Calculated properties

formula; case; method; remark; result
Cd₃Lu in contact with a-HfO₂; -; r2SCAN; a learned potential made the glass; "work function Φ of the detached electrode 3.355 eV; unrelaxed interfacial separation energy per unit area 2.216 J m-2"
monolayer ZrSe₃/Co(0001) interface; -; r2SCAN+rVV10; the sheet didn't stay whole; "unrelaxed separation energy per unit area 1.895 J m-2; vertical distance between the monolayer and the surface 2.213 Å; work function Φ of the contact 4.962 eV; change in E_vac after adding the 2D layer 0.130 eV"
Au3In on AlGaAs2(110); -; r2SCAN with HSE06 band edges; this method failed its lab check; "n-type Schottky barrier 1.12 eV; p-type Schottky barrier 0.62 eV"
Bi_Si substitutional defect at the Si(111)/C49-TiSi₂(131) interface; incorporated dose: 1.3x10^14 at/cm2; r2SCAN; "an idealized interface; this method failed its lab check"; ΔΦBn (doped − undoped) -0.15 eV
CoSn(101̄0) [P6/mmm]/BaSe(100) [Fm3̄m] Schottky contact; -; r2SCAN+rVV10 with HSE06 band edges; this method failed a lab check: a barrier's change between two metals on one substrate; "n-type Schottky barrier 0.67 eV; p-type Schottky barrier 1.99 eV"
Pmc21 ScAlN2(110) on Fm-3m Pt(110); -; r2SCAN+rVV10; this method missed its lab check; out-of-plane static dielectric constant of the film 10.3
Sb₂TeSe₂(0001) [R3m]/GaAs(111)B [F4̄3m]; -; r2SCAN+rVV10; -; "work of separation 0.34 J m-2; smallest cross-interface atomic separation 2.67 Å"
P-doped NiGe(212)/Ge(001) interface (P on Ge site); incorporated dose: 1.55x10^14 at/cm2; r2SCAN; "the Fermi level reaches a band edge; an idealized interface; this method failed its lab check"; "n-type SBH 0.34 eV; p-type SBH 0.02 eV"
crystalline AgCd on amorphous HfSiO4; -; r2SCAN; a learned potential made the glass; "work function Φ of the detached electrode 4.381 eV; unrelaxed interfacial separation energy per unit area 0.259 J m-2"
interface between Ti₃Rh₅ and AlGaN₂(0001̄); -; r2SCAN; -; interface energy E_int 1.54 J m-2
crystalline NbZrN₂ in contact with a-Al₂O₃, with 7 interfacial O atoms per nm²; -; r2SCAN; "a learned potential made the glass; this method failed its lab check"; effective gate work function φm,eff 5.166 eV
monolayer phosphorene/Y(101̄0) interface; -; r2SCAN+rVV10; the sheet didn't stay whole; "unrelaxed separation energy per unit area 3.831 J m-2; vertical distance between the monolayer and the surface 1.814 Å; work function Φ of the contact 3.457 eV; change in E_vac after adding the 2D layer 1.272 eV"
Ta₄AlC₃(0001) [P6₃/mmc]/Ag₂ZnSnS₄(001) [I4̄2m] Schottky contact; -; r2SCAN+rVV10 with HSE06 band edges; this method failed a lab check: a barrier's change between two metals on one substrate; "n-type Schottky barrier -0.01 eV; p-type Schottky barrier 1.34 eV"
MoP₂(021) [Cmc2₁]/Sb₂TeSe₂(0001) [R3m]; -; r2SCAN+rVV10; this method failed a lab check: work of separation; work of separation 0.91 J m-2
ZnS0.1875Te0.8125/Hg0.4375Zn0.5625Se on InP(001); -; HSE06 + SOC; -; "conduction band step from the first layer to the second layer -1.390 eV; valence band step from the second layer to the first layer 0.507 eV; calculated bandgap of the first layer 1.869 eV; calculated bandgap of the second layer 0.986 eV"
Pnma BiF3(100) on C2/c SrGeO3(10-1); -; r2SCAN+rVV10; -; "work of separation 1.08 J m-2; smallest cross-interface atomic separation 2.02 Å; interface dipole (ID) -0.33 eV"
Ti₂O(011̄1) [P3̄m1]/SrMg₂N₂(101̄1) [P3̄m1]; -; r2SCAN+rVV10; -; "smallest cross-interface atomic separation 1.93 Å; interface dipole (ID) 1.54 eV"
Sn(100) on W2C(101) (ζ-Fe2N structure); -; r2SCAN+rVV10; -; "work of separation 2.42 J m-2; work of adhesion (capped at twice the metal surface energy) 1.19 J m-2; wetting angle 0 °; interface distance d_int 1.92 Å"
InP(100) [F4̄3m]/SnO(001) [P4/nmm]; -; r2SCAN+rVV10 with HSE06 band edges; -; "valence band step from the substrate to the film -0.77 eV; conduction band step from the substrate to the film 0.37 eV"
crystalline Ir₃Au in contact with a-ZrO₂, with 4.5 interfacial O atoms per nm²; -; r2SCAN; a learned potential made the glass; "work function Φ of the detached electrode 6.202 eV; unrelaxed interfacial separation energy per unit area 1.907 J m-2"
Pm-3m FeNi3(111) on R-3m Sb2Te3(0001); -; r2SCAN+rVV10; -; "smallest cross-interface atomic separation 2.57 Å; interface dipole (ID) 0.81 eV"
TiO₂(110) [P4₂/mnm]/RbIO₃(112̄0) [R3m]; -; r2SCAN+rVV10; -; "work of separation 0.99 J m-2; smallest cross-interface atomic separation 2.05 Å; interface dipole (ID) 1.60 eV"
La₂BiO₂(103) [I4/mmm]/AlAs(110) [F4̄3m]; -; r2SCAN+rVV10; this method failed a lab check: work of separation; work of separation 0.97 J m-2
SrAg₅(0001) [P6/mmm]/Ta₄AlC₃(0001) [P6₃/mmc]; -; r2SCAN+rVV10; -; "work of separation 2.95 J m-2; smallest cross-interface atomic separation 2.81 Å; contact potential difference (CPD) -0.70 eV"